First-principles data

DFT (LDA) gives Ca4OTe3 in #221 (remark: doubtful: it includes the strain energy of another functional's geometry) an excess enthalpy over a mechanical mixture of Fm-3m CaO and Fm-3m CaTe of 435.1 meV/atom.